| Formula | System | Method | Remark | Reaction energy ΔE_r (E_FS − E_IS) [eV] |
|---|---|---|---|---|
| a regular Si-N bond near the interface of nitrided SiO2 on the polar faces of 4H-SiC | 0.3 Å into the amorphous SiO2 from interface 1, the Si face, (0001), of 4H-SiC against nitrided SiO2, total charge 0, reaction: Si-N + H2 → Si-H + H-N | r²SCAN | one path at one site in one model; not checked against measurements | 0.75 |
| Si dangling bond with three Si back-bonds in the near-interface region of Si(001) covered by SiO2, model 3 | 0.8 Å into the Si from interface 2, total charge -1, reaction: Si-H + H in a bond of the channel → bare Si + H2 | HISS | one path at one site in one model; the bonds that change differ from those named; the reactants have a lower arrangement; the products have a lower arrangement; the same calculation in HSE06 missed its lab check | 0.46 |
| vacant O site near the boundary between non-crystalline SiO2 and non-crystalline InGaZnO4 (model 2) | 1.8 Å into the amorphous SiO2 from interface 1, total charge +1, reaction: among the atoms of Si-H-Si, a step that breaks In-O, In-O, Zn-O, O-Si and Si-H and forms In-O, In-O, Si-Si and O-H | HSE | one path at one site in one model; the products have a lower arrangement; not checked against measurements | 1.77 |
| vacant O site near the boundary between non-crystalline Al2O3 and non-crystalline InGaZnO4 | 6.4 Å into the amorphous InGaZnO4 from interface 1, total charge 0, reaction: the O vacancy + H2 → 2 H on its cations | r²SCAN | one path at one site in one model; an end point may not be fully relaxed; the path dips below its end; not checked against measurements | 0.60 |
| an O vacancy near the interface of amorphous Al2O3 on amorphous InGaZn4O7 | 0.4 Å into the amorphous Al2O3 from interface 2, total charge +2, reaction: H in the O vacancy + H on a nearby anion → the vacancy + H2 | HSE | one path at one site in one model; not checked against measurements | 0.76 |
| regular network Zn-O bond near the interface of a-InGaZn4O7 with an a-HfO2 overlayer | 0.2 Å into the amorphous HfO2 from interface 1, total charge 0, reaction: among the atoms of Zn-O + H2O, a step that breaks O-Hf and O-H and forms Ga-O, Zn-O, Zn-O, O-Hf and O-H | HSE | one path at one site in one model; an end point may not be fully relaxed; the products have a lower arrangement; not checked against measurements | 0.50 |
| a regular Si-N bond near the interface of Si3N4 on the polar faces of GaN | 1.1 Å into the amorphous Si3N4 from interface 2, the N face, (000-1), of GaN against Si3N4, total charge 0, reaction: Si-N + H2O → Si-OH + H-N | HISS | one path at one site in one model; the bonds that change differ from those named; an end point may not be fully relaxed; may include a change elsewhere in the stack; the path dips below its end; not checked against measurements | -0.37 |
| near-interface Si dangling bond with three Si back-bonds at Al2O3/Si(001) | 0.9 Å into the Si from interface 1, the upper (001) face of Si against Al2O3, total charge 0, reaction: Si-H + H′2 → Si-H′ + HH′ | HISS | one path at one site in one model; the same calculation in HSE06 missed its lab check | 0.00 |
| near-interface Ge dangling bond with three Ge back-bonds at GeO2/Ge(001) | 1.5 Å into the Ge from interface 2, total charge 0, reaction: Ge-H → bare Ge + H in a nearby bond | HISS | one path at one site in one model; may include a change elsewhere in the stack; the products have a lower arrangement; not checked against measurements | 1.47 |
| a Si dangling bond (backed by two O and one Si) near the interface of SiO2 on Si0.75Ge0.25(110) strained to Si | 1.4 Å into the amorphous SiO2 from interface 1, total charge 0, reaction: Si• + H2O → Si-OH + H | r²SCAN+rVV10 | one path at one site in one model; the released atom ends up bonded, not free; an end point may not be fully relaxed; the path dips below its start; not checked against measurements | -0.65 |
| an N dangling bond (backed by two Si and one Al) near the interface of Si3N4 on the polar faces of Al0.25Ga0.75N | 1.2 Å into the amorphous Si3N4 from interface 1, the metal face, (0001), of Al0.25Ga0.75N against Si3N4, total charge 0, reaction: N-H + H′2 → N-H′ + HH′ | RPBE | one path at one site in one model; an end point may not be fully relaxed; the path dips below its end; not checked against measurements | 0.00 |
| As dangling bond with one As, one Ga and one In back-bond near the Al2O3/As-terminated In0.5Ga0.5As(001) interface | 1.4 Å into the In0.5Ga0.5As from interface 2, the lower As-terminated (001) face of In0.5Ga0.5As against Al2O3, total charge 0, reaction: As• + H2 → As-H + H | HISS | one path at one site in one model; the dangling bond's spin starts on another atom; the released atom ends up bonded, not free; the end is hardly a minimum; not checked against measurements | 0.46 |
| an O vacancy near the interface of amorphous Al2O3 on bixbyite In2O3(001) | 1.1 Å into the amorphous Al2O3 from interface 2, total charge +1, reaction: H in the O vacancy → the vacancy + H on a nearby anion | HSE | one path at one site in one model; an end point may not be fully relaxed; the path dips below its start; the products have a lower arrangement; not checked against measurements | 0.74 |
| a Ga dangling bond (backed by three N) near the interface of SiO2 on the polar faces of GaN | 0.7 Å into the GaN from interface 1, the Ga face, (0001), of GaN against SiO2, total charge 0, reaction: Ga• + H2O → Ga-OH + H | r²SCAN+rVV10 | one path at one site in one model; the released atom ends up bonded, not free; the end is hardly a minimum; the end differs between HSE06 and r2SCAN; not checked against measurements | 1.65 |
| Si2N• center near the Si3N4/Si(001) interface | 4.1 Å into the amorphous Si3N4 from interface 2, total charge 0, reaction: N• + H2 → N-H + H | RPBE | one path at one site in one model; the start was held apart, and is no minimum; the H2 is bound to the site; the released atom ends up bonded, not free; a carrier stays in the bands, so the reacting atoms have another charge; not checked against measurements | -0.82 |
| Si dangling bond (backed by two O and one Ge) near the interface of SiO2 on Ge(001) | 1.1 Å into the amorphous SiO2 from interface 2, total charge +1, reaction: Si-H + H in a bond of the channel → bare Si + H2 | r²SCAN | one path at one site in one model; the bonds that change differ from those named; the same calculation in HSE06 missed its lab check | -0.45 |